Calculated properties

According to r2SCAN meta-GGA, LaO$_6$PaRa$_2$ (space group R$\bar{3}$) has a D$_{calc}$ of 8.23 g cm⁻³ and a cohesive energy of 6.54 eV per atom.
According to rev-vdW-DF2, IrTeI (space group P3m1) has a D$_{calc}$ of 8.96 g cm⁻³ and an energy above the convex hull of competing phases of 68 meV atom⁻¹.
At the r2SCAN+U level, FeO$_5$SnSr$_2$ (space group Ima2) shows a D$_{calc}$ of 5.45 g cm⁻³.
At the r2SCAN meta-GGA level, Eu2ZrNb2O10 (space group I41/a) shows a D$_{calc}$ of 6.59 g cm⁻³, an energy above the convex hull of competing phases of 23 meV atom⁻¹ and a cohesive energy of 6.67 eV per atom.